Calculated properties

[r2SCAN+rVV10] a free-standing (10-10) film of 6 cation layers cut from wurtzite (P63mc) ZnO, 2×1 cell, with 2 HCl taken up on each face per 34 Å² cell (remark: not checked against measurements): surface stress σ_s parallel to the 6.46 Å side of the cell (+ tensile, − compressive) = 1.74 N/m, diagonal component of the surface stress tensor perpendicular to the 6.46 Å lattice vector (tension taken as positive) = 0.32 N/m, magnitude of the surface shear stress along the 6.46 Å cell edge = 0.00 N/m